Calculated properties

GGA-PBEsol run on Pb3S2I2, (110) film, approximately 12 Å thick, indexed in the ordered unit cell, with Sn on the outermost Pb sites finished: conduction band minimum below the vacuum level = 3.82 eV
r2SCAN+SOC run on ZrNH (space group F-43m), (110) surface, 5.3 Å film finished: conduction band minimum below the vacuum level = 3.30 eV
SG4 run on orthorhombic CdHg2Zn2Se5 (space group No. 44), (100) face, 8.3 Å thick finished: conduction band minimum below the vacuum level = 4.34 eV
HISS run on orthorhombic KNaPdSe2 (space group No. 36), (110) face, 14.3 Å thick finished: conduction band minimum below the vacuum level = 3.67 eV
GGA-PBEsol run on tetragonal Li2BrI (space group No. 122), (110) face, 4.3 Å thick (remark: doubtful: this method may have relaxed the cell to another structure than the given one) finished: conduction band minimum below the vacuum level = 2.07 eV
WC run on monoclinic Cd6S5Te (space group No. 5), (100) face, 18.9 Å thick finished: conduction band minimum below the vacuum level = 4.36 eV
r²SCAN run on monoclinic MnSn2O2Cl2 (space group No. 12), sheet, 1-layer-thick film (remark: not the ground state) finished: conduction band minimum below the vacuum level = 3.32 eV
LDA run on K2NaScF6, (100) film, about 12 Å thick, with Br for the outermost F finished: conduction band minimum below the vacuum level = 3.96 eV
GGA-PBEsol run on Al3B2As5 (space group I-4m2), (100) surface, 3.7 Å film finished: conduction band minimum below the vacuum level = 3.88 eV
r²SCAN run on BaS3 (space group Aea2), (100) surface, 10.3 Å film finished: conduction band minimum below the vacuum level = 3.04 eV
HISS run on cubic NbMnIrAl (space group No. 216), (110) face, 8.6 Å thick (remark: doubtful) finished: conduction band minimum below the vacuum level = 4.60 eV
GGA-PBEsol run on Pb2CdS3 (space group Imm2), (100) surface, 8.4 Å film finished: conduction band minimum below the vacuum level = 3.59 eV
TASK run on BaPdS2, (110) film, thickness ≈ 11 Å, Sr substituted for the outermost Ba finished: conduction band minimum below the vacuum level = 2.91 eV
WC run on orthorhombic Ba2HgSbBi (space group No. 36), (100) face, 4.9 Å thick finished: conduction band minimum below the vacuum level = 1.66 eV
rVV10 run on orthorhombic BiSF (space group No. 62), sheet, 3-layer finished: conduction band minimum below the vacuum level = 4.34 eV
LDA run on monoclinic Al5NAs4 (space group No. 8), (010) face, 3.8 Å thick finished: conduction band minimum below the vacuum level = 3.58 eV
sX-LDA run on weissbergite (thallium antimony sulfide), (100) face, 8.6 Å thick finished: conduction band minimum below the vacuum level = 3.92 eV
optB88-vdW run on YAgSe2 (space group P-3m1), (11-20) surface, 8.0 Å film finished: conduction band minimum below the vacuum level = 3.89 eV
HSEsol run on Rb2Au2SeTe (space group Amm2), (010) surface, 10.5 Å film (remark: doubtful: the cells may differ in a second way, such as a distortion that only some of them made, so their differences needn't come from the stated change) finished: conduction band minimum below the vacuum level = 2.33 eV
WC run on orthorhombic BaMg2S3 (space group No. 71), (010) face, 12.9 Å thick finished: conduction band minimum below the vacuum level = 2.74 eV
r²SCAN run on monoclinic AgGaSTe (space group No. 9), (010) face, 12.7 Å thick finished: conduction band minimum below the vacuum level = 3.95 eV
HSE06+D3 run on In3SeF7 (space group P3m1), sheet, 1 layer (remark: doubtful) finished: conduction band minimum below the vacuum level = 4.03 eV
LDA run on monoclinic HgZn2S3 (space group No. 4), (110) face, 3.8 Å thick finished: conduction band minimum below the vacuum level = 3.81 eV
GGA-PBEsol run on orthorhombic Cd3SSeTe (space group No. 44), (100) face, 8.7 Å thick finished: conduction band minimum below the vacuum level = 4.24 eV
r²SCAN run on monoclinic Cs2HfCl4Br2 (space group No. 12), (010) face, 14.7 Å thick finished: conduction band minimum below the vacuum level = 2.90 eV
PBEsol+D3 run on rhombohedral Rb4SSe (space group No. 166), (11-20) face, 5.5 Å thick finished: conduction band minimum below the vacuum level = 1.59 eV
HISS run on trigonal GaAl3P2As2 (space group No. 156), (11-20) face, 9.8 Å thick finished: conduction band minimum below the vacuum level = 3.69 eV
HSE12 run on orthorhombic strontium zinc oxide (SrZnO2) (space group No. 62), (010) face, 8.3 Å thick finished: conduction band minimum below the vacuum level = 1.89 eV
LDA run on rhombohedral SiSb2Te4 (space group No. 166), sheet, 2-layer finished: conduction band minimum below the vacuum level = 4.38 eV
r²SCAN run on monoclinic Zn2Cr3O8 (space group No. 12), (100) face, 9.5 Å thick finished: conduction band minimum below the vacuum level = 5.43 eV
HSEsol run on hexagonal HfTe (space group No. 187), (11-20) face, 7.4 Å thick finished: conduction band minimum below the vacuum level = 3.60 eV
LDA run on tetragonal BeCN2 (space group No. 119), (100) face, 14.8 Å thick finished: conduction band minimum below the vacuum level = 2.44 eV